r2SCAN+rVV10 gives Y₆C₅ in C2/m (spin-paired calculation) a volumetric mass density of 4.63 g cm⁻³, a cohesive energy per atom of 6.27 eV atom⁻¹ and a Fermi-level density of states of 0.378 per eV per atom.
r2SCAN predicts that La₂ThTe₅ in Pnma has a volumetric mass density of 7.00 g cm⁻³, an energy relative to the most stable decomposition products of -26 meV per atom and a cohesive energy per atom of 4.88 eV atom⁻¹.
r2SCAN gives CaBe₈N₆ in I4̄ a volumetric mass density of 2.80 g cm⁻³ and a cohesive energy per atom of 5.10 eV atom⁻¹.
r2SCAN+D4 gives Ge₂TeS in Pmc2₁ a volumetric mass density of 5.03 g cm⁻³ and an energy relative to the most stable decomposition products of 73 meV per atom.
r2SCAN predicts that Cu₁₅O₈ in R3̄m has a volumetric mass density of 6.02 g cm⁻³, an energy relative to the most stable decomposition products of 55 meV per atom, a cohesive energy per atom of 4.01 eV atom⁻¹ and a Fermi-level density of states of 0.41 per eV per atom.
r2SCAN gives Ca3Sc3AlSi2 in Fmmm a volumetric mass density of 2.43 g cm⁻³, an energy relative to the most stable decomposition products of 110 meV per atom, a cohesive energy per atom of 3.91 eV atom⁻¹ and a Fermi-level density of states of 0.49 per eV per atom.
r2SCAN+U predicts that Ba₂Sr₃V₃O₁₃ in P1̄ has a volumetric mass density of 4.44 g cm⁻³ and an energy relative to the most stable decomposition products of 4 meV per atom.
r2SCAN gives low-temperature tetragonal La₂NiO₄ a volumetric mass density of 7.01 g cm⁻³, an energy relative to the most stable decomposition products of -5 meV per atom and a cohesive energy per atom of 6.38 eV atom⁻¹. Measurements on La2NiO4 (Fmmm) find a density of 7.02 g/cm³ (powder, 298 K, from literature cell parameters, X-ray density).